Calculated properties

Measurements on Li (Im-3m) find a resistivity of 8.55 μΩ cm (273 K, conductivity). According to r²SCAN, hcp Li in P63/mmc has a phonon-limited resistivity at 300 K of 9 μΩ cm.
At the SCAN level, tetragonal aluminum thiophosphate in I4̄, #82 shows a mean electron effective mass of 0.84 m_e.